Within PBEsol+DMFT, ScHfRuCo [P4mm] is found to have a largest lasting moment of a d shell in the paramagnet of 0.237 μB and a largest instantaneous moment of a d shell of 1.452 μB.

A Zn substitutional on Mg ($\mathrm{Zn_{Mg}}$) in MgNi$_4$Sb [F-43m] (1/4 substitution) was studied in PBEsol+DMFT, where its largest lasting moment of a d shell in the paramagnet equals 0.142 μB and its largest instantaneous moment of a d shell equals 0.988 μB.

Within PBEsol+DMFT, the (110) face of MnSn$_4$Te$_5$ [I4] (13.8 Å slab) (remark: not the ground state) is found to have a largest lasting moment of a d shell in the paramagnet of 4.812 μB and a largest instantaneous moment of a d shell of 4.833 μB.

NiSn [P6$_3$/mmc] was studied in PBEsol+DMFT, where its largest lasting moment of a d shell in the paramagnet equals 0.050 μB, its largest instantaneous moment of a d shell equals 0.969 μB and its mass enhancement of the quasiparticles equals 1.207.

Fe5Ir7 [Cmmm] was studied in PBEsol+DMFT (remark: not the ground state), where its largest lasting moment of a d shell in the paramagnet equals 1.743 μB, its largest instantaneous moment of a d shell equals 2.388 μB and its mass enhancement of the quasiparticles equals 2.780.

The (100) surface of WCo2Pt [I-4m2] (5.5 Å film) was studied in PBEsol+DMFT, where its largest lasting moment of a d shell in the paramagnet equals 1.513 μB, its largest instantaneous moment of a d shell equals 1.849 μB and its mass enhancement of the quasiparticles equals 3.679.

Within PBEsol+DMFT, the (10-10) face of CoNiGe [P-62m] (11.4 Å slab) is found to have a largest lasting moment of a d shell in the paramagnet of 1.074 μB, a largest instantaneous moment of a d shell of 1.639 μB and a mass enhancement of the quasiparticles of 2.559.

A neutral Cu monovacancy ($\mathrm{V_{Cu}}$) (site 1 of 2) in Zr$_4$FeCu$_3$ [P4/mmm] (32 atoms per supercell) was studied in PBEsol+DMFT, where its largest lasting moment of a d shell in the paramagnet equals 0.701 μB and its largest instantaneous moment of a d shell equals 1.844 μB.

Within PBEsol+DMFT, a neutral Li interstitial ($\mathrm{Li_{i}}$) in TlFeF$_6$ [R-3] (32 atoms per supercell) is found to have a largest lasting moment of a d shell in the paramagnet of 4.819 μB and a largest instantaneous moment of a d shell of 4.837 μB.

Within PBEsol+DMFT, the (110) surface of V4Fe5Al [P4/mmm] (4.0 Å film) is found to have a largest lasting moment of a d shell in the paramagnet of 0.802 μB, a largest instantaneous moment of a d shell of 2.011 μB and a mass enhancement of the quasiparticles of 1.684.

A neutral Ba monovacancy ($\mathrm{V_{Ba}}$) (site 2 of 2) in Ba$_3$Ti$_2$MnO$_9$ [P-3m1] (30 atoms per supercell) was studied in PBEsol+DMFT, where its largest lasting moment of a d shell in the paramagnet equals 2.625 μB and its largest instantaneous moment of a d shell equals 2.941 μB.

Within PBEsol+DMFT, FePt$_3$ [P4/mmm] is found to have a largest lasting moment of a d shell in the paramagnet of 2.915 μB and a largest instantaneous moment of a d shell of 3.053 μB.

A Hf substitutional on Ti ($\mathrm{Hf_{Ti}}$) in TiMnCu$_4$In$_2$ [P4/mmm] (1/4 substitution) was studied in PBEsol+DMFT, where its largest lasting moment of a d shell in the paramagnet equals 3.584 μB and its largest instantaneous moment of a d shell equals 3.704 μB.

Within PBEsol+DMFT, Pd substituting for Ge in GeBi2Te4 [R-3m] (1 in 4) is found to have a largest lasting moment of a d shell in the paramagnet of 0.131 μB and a largest instantaneous moment of a d shell of 0.612 μB.

A Co substitutional on Pt ($\mathrm{Co_{Pt}}$) (site 2 of 4) in Zr$_2$Pt$_9$Sn [P4/mmm] (1/18 substitution) was studied in PBEsol+DMFT, where its largest lasting moment of a d shell in the paramagnet equals 0.739 μB and its largest instantaneous moment of a d shell equals 1.546 μB.

A neutral B monovacancy ($\mathrm{V_{B}}$) in LaCoBC [P4/nmm] (32 atoms per supercell) was studied in PBEsol+DMFT, where its largest lasting moment of a d shell in the paramagnet equals 0.365 μB and its largest instantaneous moment of a d shell equals 1.472 μB.

Within PBEsol+DMFT, delafossite PdCoO$_2$ [R-3m] is found to have a largest lasting moment of a d shell in the paramagnet of 0.088 μB and a largest instantaneous moment of a d shell of 1.028 μB.

A neutral Se-on-Cu antisite ($\mathrm{Se_{Cu}}$) in CuMn$_2$Se$_4$ [Fd-3m] (28 atoms per supercell) was studied in PBEsol+DMFT, where its largest lasting moment of a d shell in the paramagnet equals 3.742 μB and its largest instantaneous moment of a d shell equals 3.895 μB.

A N substitutional on C ($\mathrm{N_{C}}$) (site 4 of 8) in Ta$_4$MoSi$_3$C$_8$ [P3m1] (1/24 substitution) was studied in PBEsol+DMFT, where its largest lasting moment of a d shell in the paramagnet equals 0.377 μB and its largest instantaneous moment of a d shell equals 1.805 μB.

Within PBEsol+DMFT, a vanadium substitutional on Mn in MnAl [Pm-3m] (1/16 substitution) is found to have a largest lasting moment of a d shell in the paramagnet of 2.572 μB and a largest instantaneous moment of a d shell of 2.964 μB.

Within PBEsol+DMFT, Co$_4$NiCu$_3$ [R-3m] is found to have a largest lasting moment of a d shell in the paramagnet of 0.993 μB and a largest instantaneous moment of a d shell of 1.652 μB.

Within PBEsol+DMFT, the (10-11) surface of Mn3Ga4 [R-3m] (10.6 Å film) is found to have a largest lasting moment of a d shell in the paramagnet of 3.655 μB and a largest instantaneous moment of a d shell of 3.767 μB.

Within PBEsol+DMFT, a Li substitutional on Fe ($\mathrm{Li_{Fe}}$) in FeB [Cmcm] (1/12 substitution) is found to have a largest lasting moment of a d shell in the paramagnet of 0.959 μB and a largest instantaneous moment of a d shell of 1.920 μB.

The (111) face of V [Im-3m] (3.4 Å slab) was studied in PBEsol+DMFT, where its largest lasting moment of a d shell in the paramagnet equals 0.346 μB, its largest instantaneous moment of a d shell equals 1.955 μB and its mass enhancement of the quasiparticles equals 1.317.